SCAN gives W2GeSi3 (space group Aem2) (remark: doubtful: it includes the strain energy of another functional's geometry) an E_form of -0.17 eV atom⁻¹.
r2SCAN meta-GGA predicts that SnBr2 (tin(II) bromide) (space group P4_2/mnm) has a D_calc of 4.217 g/cm3, an avg. NN distance r_NN of 2.974 angstrom, a unit cell dimension a of 7.050 angstrom, a lattice parameter c of 4.414 angstrom and a mean distance between the tin site and the 6 closest atoms of 2.982 angstrom. In experiments on SnBr2 (Pnma), the density is 4.92 g/cm³.